Calculations on an O atom (neighbours Ga at 1.85 Å (which has 4 O), In at 2.16 Å (6 O), In at 2.24 Å (6 O), Zn at 2.30 Å (4 O); 2.74 Å from the defect) at interstitial H (charge 0; as H on metal; nearest metals Zn at 1.8 Å, In at 2.7 Å, In at 3.0 Å, Zn at 3.4 Å and Zn at 3.5 Å) in amorphous InGaZnO4 with a low mass density of 5.24 g cm⁻³ with r²SCAN (remark: a learned potential made the glass; this form is never the stable one in HSE06) yield an isotropic hyperfine interaction constant of the ¹⁷O nucleus of -19.1 MHz, a ¹⁷O HFC tensor principal value of least magnitude of -7.5 MHz, a principal ¹⁷O HFCC (middle in magnitude) of -7.8 MHz and a principal value of A(¹⁷O) with the largest magnitude of -42.0 MHz.